Calculations on monoclinic GaAlCdS4 (space group P2, No. 3) (2:2 superlattice) with DFT (PBE) yield a mean electron mass of 0.24 electron masses.
Calculations on a free-standing 2D crystal of HfSTe (parallel bilayer, S-on-Te stacking) with LDA (VWN) yield a density of states within about 0.2 eV of the Fermi level of 0.352 states/eV per atom.
Calculations on monoclinic Pb4C2SiGe (space group Pm, No. 6) (1:1 superlattice) with PET-MAD-S 1.6 (machine-learned potential) yield a shear modulus (Hill average) of 24.54 GPa and a Young's modulus (Hill average) of 64.01 GPa.
With DFT-LDA, we obtain for Li2Mg2BiAs (space group P21/m) (2 + 2 superlattice) a computed band gap of 0.00 eV.
With DFT (PBEsol), we obtain for tetragonal AgNaCl2 (space group P4/mmm, No. 123) (1:1 superlattice) an energy of formation of -1.14 eV per atom.
With DFT (PBEsol), we obtain for NbW2 (space group Fmmm) a volume of 16.2 Å³ per atom.
With DFT (PBEsol), we obtain for hexagonal FeCo (space group P-6m2, No. 187) a density of states within about 0.4 eV of the Fermi level of 1.789 states/eV per atom.
Calculations on a free-standing 2D crystal of InSe (bilayer, 180° twist, Se above a hollow site) with PBE+D3(BJ) yield a binding energy of the two layers of 0.299 J/m².
With GFN1-xTB (tight binding), we obtain for rock-salt AlP a volume of 17.4 Å³ per atom.
With DFT (PBE), we obtain for Ti2FeNiSn2 (space group P-4m2) (1 + 1 superlattice) a volume of 17.9 Å³ per atom.
With DFT (PBE), we obtain for trigonal NbTiC (space group P3m1, No. 156) a volume of 13.6 Å³ per atom.
Calculations on a free-standing 2D crystal of Ge2P2Te (2L, θ = 180°, P aligned over a deeper P atom) with PBE+D3(BJ) yield a work function of 4.99 eV.